* AgCuAl2S4 [I-4, tetragonal]: r²SCAN ΔHf -0.93 eV per atom
* Y6Fe3Ni [Cm]: r²SCAN mass density 5.27 g/cm^3, energy relative to competing phases 99 meV atom⁻¹, E_coh 4.33 eV per atom, total DOS at the Fermi energy 0.78 per eV per atom